Calculated properties

Within r²SCAN, the (010) facet of calcium orthostannate [Pbam] is found to have a surface energy of 1.44 J/m^2.

Within r2SCAN+rVV10, the (01-15) surface of Bi8Te3 [R-3m] is found to have a surface energy of 0.49 J/m^2.

The (001) surface of Zr4PdGa [P4/mcc] was studied in r²SCAN, where its surface energy equals 1.81 J/m^2.

Within r2SCAN+rVV10, the (112) facet of La4Pb2Bi [I-42d] is found to have a surface energy of 0.99 J/m^2.

Within r2SCAN+D4, the (0001) facet of Bi2Ge3Se6 [R3m] is found to have a surface energy of 0.14 J/m^2.

The (101) facet of Y4Ni3Zn [Pm] (without spin polarization) was studied in r²SCAN, where its surface energy equals 1.24 J/m^2.

The (111) surface of CaSnSe2 [P4/mmm] was studied in r²SCAN, where its surface energy equals 0.42 J/m^2.

The (102) facet of Zr4RuPd [P4/mmm] was studied in r²SCAN, where its surface energy equals 1.83 J/m^2.

The (11-20) surface of Ca3Al2O6 [R-3] was studied in r²SCAN, where its surface energy equals 1.31 J/m^2.

The (10-12) facet of hP12-tungsten diboride was studied in r²SCAN, where its surface energy equals 2.44 J/m^2.

The (105) facet of TiBe4 [I4/mmm] was studied in r²SCAN, where its surface energy equals 2.30 J/m^2.

The (01-12) facet of V2Ru3Be [P-3m1] was studied in r²SCAN, where its surface energy equals 3.22 J/m^2.